{"compound": "OH-terminated α-cristobalite SiO2(101) with 4.9 single Si-OH groups per nm²", "system": "band of the rock of CH3 bonded to Si (mixed with the antisymmetric Si-C stretch of CH3 bonded to Si; the 2nd highest in wavenumber of 3 such; 2 modes per cell) at the reacting site before the step O-SiMe3* + HfCl4 → O-HfCl3* + SiMe3Cl (earlier: SiMe3(NMe2) binds at O-H and loses NMe2 as HNMe2), slab model with a cell area of 1.6 nm²", "method": "DFT (PBEsol)", "remark": "such values missed their lab check in r2SCAN+rVV10", "ω_harm (intensity-weighted mean) [cm-1]": 740}